DFT results

crystal & symmetry & system & method & remark & result \\
\hline
tetragonal PbTiO3 & P4mm & +0.8% biaxial strain in the (001) plane & PBE & doubtful: it relaxed to a cell whose proportions differ from the given one's by over 8% & energy relative to the unstrained structure 0.898 meV atom⁻¹; average in-plane normal stress (+ tensile, − compressive) 1.292 GPa \\
ordered In₀.₅Ga₀.₅P & P3m1 & [112̄0] axis strained by +3%, remaining dimensions unchanged & PBE+D3(BJ) & - & energy relative to the unstrained structure 7.522 meV atom⁻¹; uniaxial stress (tension positive) 3.369 GPa \\
Al₃In₂NP₄ & Cm & +2% (010) biaxial strain & PBEsol & - & energy relative to the unstrained structure 8.704 meV atom⁻¹; average in-plane normal stress (+ tensile, − compressive) 3.515 GPa \\
Sn₂Mo & P6₂22 & +1.6% (0001) biaxial strain & PBE & - & energy relative to the unstrained structure 6.739 meV atom⁻¹; average in-plane normal stress (+ tensile, − compressive) 3.275 GPa \\
Pt₂Ti₂SiGe & P4̄m2 & uniaxially strained by -3.6% along [100] & PBE & - & energy relative to the unstrained structure 12.78 meV atom⁻¹; uniaxial stress (tension positive) -6.211 GPa \\
cadmium(II) chloride (CdCl₂) & R3̄m & +2% (0001) biaxial strain & PBE+D3(BJ) & - & energy relative to the unstrained structure 3.375 meV atom⁻¹; average in-plane normal stress (+ tensile, − compressive) 1.222 GPa \\
InScY₂N₄ & Cm & +2% (001) biaxial strain & r2SCAN & - & energy relative to the unstrained structure 10.42 meV atom⁻¹; average in-plane normal stress (+ tensile, − compressive) 5.633 GPa \\
WNbTa₂O₈ & C2/m & +2.4% (001) biaxial strain, out-of-plane dimension fixed & PET-OMat-S (machine-learned potential) & - & energy relative to the unstrained structure 17.13 meV atom⁻¹; average in-plane normal stress (+ tensile, − compressive) 8.783 GPa \\
Cd₂AsCl & P3m1 & uniaxially strained by -2% along [0001] & PW91 & - & energy relative to the unstrained structure 0.863 meV atom⁻¹; uniaxial stress (tension positive) -0.478 GPa \\
ordered WSe₁.₂₅Te₀.₇₅ & Cm & -0.8% (100) biaxial strain & PBE+D3(BJ) & - & energy relative to the unstrained structure 1.777 meV atom⁻¹; average in-plane normal stress (+ tensile, − compressive) -1.678 GPa \\
hexagonal gallium(III) nitride & - & -1% (0001) biaxial strain & Stillinger-Weber (force field) & - & energy relative to the unstrained structure 2.955 meV atom⁻¹; average in-plane normal stress (+ tensile, − compressive) -4.163 GPa \\
Cd8SSe4Te3 & P3m1 & -0.5% biaxial strain in the (0001) plane & PET-OMAD-S (machine-learned potential) & - & energy relative to the unstrained structure 0.361 meV atom⁻¹; average in-plane normal stress (+ tensile, − compressive) -0.388 GPa \\
Bi₂Te₂Se & R3m & uniaxially strained by -1.6% along [11̄00] & PET-OMat-S+D3(BJ) (machine-learned potential) & - & energy relative to the unstrained structure 0.911 meV atom⁻¹; uniaxial stress (tension positive) -0.552 GPa \\
TiHfPb₂O₆ & I4/m & -1.6% (001) biaxial strain & PBE & - & energy relative to the unstrained structure 6.012 meV atom⁻¹; average in-plane normal stress (+ tensile, − compressive) -4.607 GPa \\
GaIn₂N₃ & Pm & uniaxially strained by -1.2% along [010] & PBEsol & - & energy relative to the unstrained structure 1.174 meV atom⁻¹; uniaxial stress (tension positive) -2.160 GPa \\
zinc metastannate (ZnSnO₃) & R32 & +2.4% (0001) biaxial strain, out-of-plane dimension fixed & rigid-ion Morse (force field) & - & energy relative to the unstrained structure 14.05 meV atom⁻¹; average in-plane normal stress (+ tensile, − compressive) 7.842 GPa \\